Simulation summary

According to HSE06, an N vacancy near the Si3N4/polar-Al0.25Ga0.75N interfaces (d = 5.9 Å from interface 2 into Al0.25Ga0.75N, (000-1) N-face of Al0.25Ga0.75N abutting Si3N4, NN: 2 Al + 2 Ga) (remark: one site in one model; this method missed its lab check) has a vertical charge transition level above the Al0.25Ga0.75N VBM (charge +1 → 0) of 4.08 eV, a reorganization energy in the final charge state, q = +1 → 0 of 0.70 eV, a vertical charge transition level above the Al0.25Ga0.75N VBM (charge 0 → +1) of 2.58 eV, a reorganization energy in the final charge state, q = 0 → +1 of 0.80 eV and a 1D configuration coordinate offset ΔQ, charge states +1/0 of 2.9 amu^½ Å.
According to HSE06, an O vacancy near the interface of SiO2 on the polar faces of Al0.25Ga0.75N (5.8 Å into the amorphous SiO2 from interface 2, the N face, (000-1), of Al0.25Ga0.75N against SiO2, at a site bonded to 2 Si) (remark: one site in one model; a metastable level; a nearby site is lower; a lower state of another sort isn't counted; not converged with the cell's size; this method missed its lab check; includes rebonding) has a vertical charge transition level above the Al0.25Ga0.75N VBM (charge +1 → +2) of 0.02 eV, a reorganization energy in the final charge state, q = +1 → +2 of 1.33 eV and a 1D configuration coordinate offset ΔQ, charge states +2/+1 of 12.3 amu^½ Å.